Formula, Case, Method, Remark, Result
free-standing (110) slab of cubic (Fm-3m) HfO2 with 5 cation layers, "adsorbate-free, no symmetry breaking allowed", r²SCAN on r²SCAN+rVV10 geometries, not checked against measurements; keeps its phase only while its symmetry is held, specific surface energy (mean of both faces) 1.73 J/m2; relative energy with the bulk monoclinic (P21/c) phase set to zero 1009.8 meV per cation; unsigned vacuum potential jump ΔV_vac between opposite faces 0.00 eV
free-standing (111) slab of polar orthorhombic (Pca21) ZrO2 with 5 cation layers, "biaxially strained by -3%, positive and negative faces capped with OH⁻ and H⁺ respectively, 1 of each per 43 Å² cell, polar axis [001]", PBEsol on r²SCAN+rVV10 geometries, not checked against measurements, "specific surface energy (mean of both faces, relative to the equally strained crystal and free H2O at 0 K) 0.75 J/m2; energy relative to the bulk monoclinic (P21/c) phase without strain and free H2O at 0 K 315.9 meV per cation; bulk energy difference ΔE (equally strained parent crystal minus unstrained monoclinic P21/c) 114.4 meV per cation"
free-standing (100) slab of polar orthorhombic (Pca21) Hf0.5Zr0.5O2 with 6 cation layers, "polar c axis, alternating Hf and Zr planes, under +1.5% biaxial strain, clean surfaces", PBEsol on r²SCAN+rVV10 geometries, not checked against measurements; it may have no barrier to the lower form; only metastable, "specific surface energy (mean of both faces, relative to the equally strained crystal) 1.53 J/m2; ΔE vs. unstrained bulk m-phase (P21/c) 496.5 meV per cation; vacuum level offset ΔE_vac (positive polar face minus negative polar face) -0.16 eV"